Computed values

formula	space group	system	method	remark	surface energy [J/m²]
Zn4GeS6	I-42d	(106) surface	DFT (r2SCAN)	may be polar	0.7
tetragonal MgInAlTe4	I-4, No. 82	(103)-oriented surface	r2SCAN+rVV10	-	0.5
triclinic Cu3O2(O2)	P-1, No. 2	(10-1)-oriented surface	r2SCAN+U+rVV10	-	1.1
trigonal GaAl7Sb8	P3m1, No. 156	(20-23)-oriented surface	DFT (r2SCAN)	-	0.7
orthorhombic GeSiO4	C2221, No. 20	(111)-oriented surface	DFT (PBEsol)	-	0.9
Ag2HgI4	P2/m	(011) surface	r2SCAN+rVV10	-	0.2
hexagonal PdXe35	P-6m2, No. 187	(30-32)-oriented surface	r2SCAN+rVV10	perhaps lowered by a distortion	0.0
orthorhombic MgB2C2	Pbcn, No. 60	(100)-oriented surface	DFT (PBEsol)	may be polar	1.6
orthorhombic CaO3	Aea2, No. 41	(100)-oriented surface	r2SCAN+rVV10	-	0.8
ScTi2GeN2	P63/mmc	(10-10) surface	DFT (r2SCAN)	-	1.5
triclinic MnGa2	P-1, No. 2	(212)-oriented surface	DFT (r2SCAN)	-	1.0
trigonal Y2RuTe2	P-3m1, No. 164	(12-32)-oriented surface	r2SCAN+rVV10	perhaps lowered by a distortion	0.5